DFT results

YBS3O12 (C2/c), substitutional Mg impurity at the Y site / r2SCAN with HSE06 band edges (remark: further charges may be stable) / no. of unpaired electrons for defect charge 0 1 / no. of unpaired electrons for defect charge -1 0.00
AgCuGa2Se4 (I-4), missing Ag atom, optimal growth conditions for forming the defect / r2SCAN with HSE06 band edges / formation energy (charge 0, Fermi level at VBM) 0.50 eV / formation energy (charge -1, Fermi level at VBM) 0.55 eV
BaSr2AlO4F (I4/mcm), interstitial H, optimal growth conditions for forming the defect / r2SCAN with HSE06 band edges / formation energy (charge +1, Fermi level at VBM) -1.85 eV / formation energy (charge -1, Fermi level at VBM) 6.29 eV
TiCoPtZn(111) (F-43m), terminated by a half layer of Co over Zn and, on the other side, terminated by a half layer of Co over Ti / r2SCAN / mean surface excess energy per unit area 2.24 J m-2 / azimuthally averaged mean surface stress (tensile > 0) 0.9 N/m
Mg2CdSeS2 (Cmc21), interstitial H, optimal growth conditions for forming the defect / r2SCAN+rVV10 with HSE06 band edges / formation energy with the Fermi level at midgap 1.72 eV
2H-MoSe2 (P63/mmc), Re on Mo's site / r2SCAN+rVV10 with HSE06 band edges (remark: The perfect crystal gains by a distortion that a defect or a carrier set off in another calculation, so it is probably unstable at 0 K, and these numbers are for the undistorted form) / no. of unpaired electrons for defect charge +1 0.00 / no. of unpaired electrons for defect charge 0 1 / no. of unpaired electrons for defect charge -1 0.00
CaCu2O4 (I41/a), interstitial O, in equilibrium with the host's decomposition products / r2SCAN with HSE06 band edges / formation energy with the Fermi level at midgap 2.67 eV
AgHg2BS4(010) (Pmn21), terminated by S over Ag, from the bulk band edges / HSE06 / ionization potential 6.68 eV
BaS2O7 (P-1), self-trapped hole / r2SCAN / energy gain upon self-trapping 1.37 eV / trap level above the valence band edge 3.38 eV / strain energy of the distorted lattice 2.01 eV
Eu2Mn5Al12 (R-3m), antimony dissolved at low concentration / r2SCAN (remark: it replaces Al; with a chemical potential of -0.16 eV for the replaced atom) / enthalpy of dissolution of the solute from its elemental form 0.44 eV
NiMn0.5Cu0.5F6 (R-3), disordered solid solution / r2SCAN+U / average magnitude of the local Ni spin moment (atomic spheres) 1.92 Bohr magnetons / average magnitude of the local Cu spin moment (atomic spheres) 1.14 Bohr magnetons / average magnitude of the local Mn spin moment (atomic spheres) 2.55 Bohr magnetons / average magnitude of the local F spin moment (atomic spheres) 0.05 Bohr magnetons
3C-SiC (F-43m), Si vacancy / HSE06 / trap level Et − Ev (2+/+) 1.39 eV / trap depth Ec − Et (2+/+) 0.84 eV
SrLaPt (Pmmn) / r2SCAN+rVV10 / exfoliation energy (E_exf) 42.6 meV/Å^2 / E_exf per atom 181 meV per atom / N(EF) of the monolayer 0.61 per eV per atom / single-layer work function Φ 2.35 eV / layer height h from lowest to highest nucleus 6.42 Å
monoclinic ZrO2 (P21/c), F on O's site next to F on O's site / HSE06 (remark: at or just beyond a band edge in HSE06) / acceptor ionization energy (0/-) 5.22 eV / trap depth Ec − Et (0/-) -0.01 eV
Na3ScF6 (P21/c), (10-1) surface, ending in F over F, from the bulk band edges / r2SCAN / ionization potential 8.71 eV
NiF3 (R-3), (01-12) surface, ending in F over 2 F, from the bulk band edges / HSE06 / E_vac − E_CBM 7.96 eV